Computed values

PBE predicts that a two-dimensional (2D) nanosheet of InGaS2 (both in-plane lattice constants changed by -2%) has a wavenumber of the lowest-lying optical phonon at the Brillouin zone centre (negative if imaginary) of 54.07 cm-1.
PBE predicts that InGaPAs in Pmm2 (+1.5% equibiaxial strain in (001), other strain components zero) has a wavenumber of the lowest-lying optical phonon at the Brillouin zone centre (negative if imaginary) of 67.68 cm-1.
PBEsol gives ThPdSn in F-43m a wavenumber of the lowest-lying optical phonon at the Brillouin zone centre (negative if imaginary) of 133.0 cm-1.
MACE-MPA-0 (machine-learned potential) predicts that a two-dimensional (2D) nanosheet of ZnAl2O4 has a wavenumber of the lowest-lying optical phonon at the Brillouin zone centre (negative if imaginary) of 67.60 cm-1.
SevenNet-0 (machine-learned potential) predicts that Sc2Y3GaN6 in P4mm has a wavenumber of the lowest-lying optical phonon at the Brillouin zone centre (negative if imaginary) of -193.4 cm-1.
SevenNet-0 (machine-learned potential) predicts that TiVO4 in I41md has a wavenumber of the lowest-lying optical phonon at the Brillouin zone centre (negative if imaginary) of -79.83 cm-1.
PBE predicts that Ca2OsH6 in Fm-3m (-1% equibiaxial strain in (110)) has a wavenumber of the lowest-lying optical phonon at the Brillouin zone centre (negative if imaginary) of 163.3 cm-1.
SCC-DFTB (tight binding) predicts that hcp Ag in P63/mmc (+1.5% equibiaxial strain in (0001)) has a wavenumber of the lowest-lying optical phonon at the Brillouin zone centre (negative if imaginary) of 41.28 cm-1.
PBEsol gives a two-dimensional (2D) nanosheet of MoSTe (both in-plane lattice constants changed by +2%) a wavenumber of the lowest-lying optical phonon at the Brillouin zone centre (negative if imaginary) of 161.3 cm-1.
r2SCAN+rVV10 predicts that InGaTe2 in P63mc has a wavenumber of the lowest-lying optical phonon at the Brillouin zone centre (negative if imaginary) of 16.32 cm-1.
PBE+U predicts that Ba2CaMoO6 in Fm-3m has a wavenumber of the lowest-lying optical phonon at the Brillouin zone centre (negative if imaginary) of -76.47 cm-1.
optB88-vdW gives YCd3 in Fm-3m (under an applied pressure of 2 GPa) a wavenumber of the lowest-lying optical phonon at the Brillouin zone centre (negative if imaginary) of 103.3 cm-1.
GFN1-xTB (tight binding) gives stage-1 LiC6 (-3% equibiaxial strain in (0001)) a wavenumber of the lowest-lying optical phonon at the Brillouin zone centre (negative if imaginary) of -189.9 cm-1.
LDA gives AlInO3 in P63/mmc (on the lattice of ScInO3) a wavenumber of the lowest-lying optical phonon at the Brillouin zone centre (negative if imaginary) of 80.52 cm-1, a mean clamped-ion dielectric constant of 4.423 and a static refractive index n(0) averaged over directions of 2.103.
PBEsol gives BaCaZr2O6 in Pmm2 a wavenumber of the lowest-lying optical phonon at the Brillouin zone centre (negative if imaginary) of 84.46 cm-1, a mean clamped-ion dielectric constant of 4.655 and a static refractive index n(0) averaged over directions of 2.158.
rigid-ion Morse (force field) gives SnGeSi2O8 in Pm a wavenumber of the lowest-lying optical phonon at the Brillouin zone centre (negative if imaginary) of -100.2 cm-1.
MACE-MPA-0 (machine-learned potential) gives Cu3Zn2O5 in R-3m a wavenumber of the lowest-lying optical phonon at the Brillouin zone centre (negative if imaginary) of -159.9 cm-1.
PBEsol gives Mg2CdZnO4 in P3m1 (+1% equibiaxial strain in (11-20)) a wavenumber of the lowest-lying optical phonon at the Brillouin zone centre (negative if imaginary) of 53.49 cm-1.
PBEsol gives SnSi3C4 in P3m1 (+3% equibiaxial strain in (0001), other strain components zero) a wavenumber of the lowest-lying optical phonon at the Brillouin zone centre (negative if imaginary) of 116.3 cm-1 and a mean clamped-ion dielectric constant of 8.049.
SevenNet-0 (machine-learned potential) gives ScMnNi2P2 in Pmn21 a wavenumber of the lowest-lying optical phonon at the Brillouin zone centre (negative if imaginary) of 105.2 cm-1.
PET-OMat-S (machine-learned potential) predicts that TaCu in P4/nmm has a wavenumber of the lowest-lying optical phonon at the Brillouin zone centre (negative if imaginary) of 104.1 cm-1.
r²SCAN predicts that Si3Sn in P-4m2 (+0.8% equibiaxial strain in (001)) has a wavenumber of the lowest-lying optical phonon at the Brillouin zone centre (negative if imaginary) of 107.8 cm-1.
PET-OMAD-S (machine-learned potential) predicts that Pb3ZnSnS5 in I4mm has a wavenumber of the lowest-lying optical phonon at the Brillouin zone centre (negative if imaginary) of -140.9 cm-1.
PBEsol predicts that NaNO2 in Imm2 (+1.6% strain applied along the [010] axis) has a wavenumber of the lowest-lying optical phonon at the Brillouin zone centre (negative if imaginary) of 125.6 cm-1.